Calculated properties

When LiLaVO₄ (P4/nmm) (spin-polarized, FM) is calculated with PBE, the a-axis length is 3.797 Å, the cell parameter along the c axis is 11.69 Å, the density ρ is 5.141 g/cc and the nearest-neighbor distance averaged over all atoms is 2.027 Å.
Experimentally, LaCrO3 (perovskite, Pnma) has an ordered moment of 2.8 μB (for Cr). When lanthanum chromite (LaCrO₃) (R-3c) is calculated with PBE, the largest local magnetic moment (spin contribution) is 2.252 Bohr magnetons.
We ran PBE+D3(BJ) on BiSbSe₃ (R3m) and found that its G_VRH is 25.29 GPa, its polycrystalline Young's modulus (Hill) is 62.76 GPa, its c11 is 89.92 GPa, its c12 is 24.62 GPa, its c13 is 25.58 GPa and its c33 is 47.59 GPa.
We ran PBEsol on a 2D form of Ta₂PdSe₆ (uniaxial strain of -1.6% in the sheet plane, transverse to the shortest primitive vector) and found that its a-axis length is 3.354 Å, its b-axis length is 18.45 Å, its nearest-neighbor distance averaged over all atoms is 2.513 Å, its vertical height h between the lowest and highest atoms is 3.948 Å, its shortest Pd nearest-neighbour distance is 2.438 Å and its maximum first-shell bond length around palladium is 2.445 Å.
When Zn₄InGaO₇ (P6₃/mmc) is calculated with r2SCAN, the heat of formation is -1.8 eV atom⁻¹.
When Cu₂InGaO₄ (P-3m1) is calculated with PBE, the compression modulus is 130 GPa.
When InGaAl2Sb4 (P1) (P1 order with 50% unlike pairs) is calculated with PBE, the density ρ is 4.764 g/cc, the nearest-neighbor distance averaged over all atoms is 2.711 Å, the a-axis length is 7.736 Å, the b-axis length is 8.947 Å and the cell parameter along the c axis is 8.950 Å.
When Hf2Ti2C3N (R3m) (at 6 GPa) is calculated with PBE, the calculated E_gap is 0.0 eV.